- Ruddlesden-Popper Sr2CoO4: DFT-PBEsol (remark: the magnetic order is undecided) net magnetization 0.29 μB per atom
- Sc2SiI (space group P63/mmc): DFT-r2SCAN net magnetization 0.00 μB per atom
- CoGe (space group P6/mmm): DFT-PBE net magnetization 0.00 μB per atom
- DyRhIn5 (space group P4/mmm): DFT-r2SCAN (remark: 4f moments left out) net magnetization 0.00 μB per atom
- CaCoO3 (space group P21/c): r²SCAN+U net magnetization 0.60 μB per atom
- Na5La3O7 (space group I-4m2): r²SCAN+rVV10 net magnetization 0.00 μB per atom
- CsAgO (space group I4/mmm): DFT-r2SCAN net magnetization 0.00 μB per atom
- CsK2CdI5 (space group I4/mcm): r²SCAN+rVV10 net magnetization 0.00 μB per atom
- MnCu3As (space group P4/nmm): r²SCAN+rVV10 net magnetization 0.00 μB per atom
- Ba2HfSnO6 (space group Fm-3m): DFT-PBE net magnetization 0.00 μB per atom
- NaCoF3 (space group Cmcm): r²SCAN+U net magnetization 0.00 μB per atom
- AgInSe2 (space group Pna21): DFT-PBE net magnetization 0.00 μB per atom